First-principles data

| crystal | case | functional | remark | base-10 logarithm of the unimolecular rate constant from the adsorbed state in s⁻¹ at 250 °C |
|---|---|---|---|---|
| amorphous SiO2 with 4.1 OH per nm² | reaction Mo(MeCp)(CO)2(NO) → Mo(MeCp)(CO)(NO)* + CO (Mo(MeCp)(CO)2(NO) = dicarbonyl(methylcyclopentadienyl)(nitrosyl)molybdenum), 1.45 nm² cell, gas at 10 Pa | transition-state theory on optB88-vdW//r2SCAN+rVV10 | r2SCAN+rVV10 missed its lab check on sticking probabilities; a lower path may exist; one patch of a glass that a learned potential made; the slab has a lower form; with estimated vibrations | -6.3 |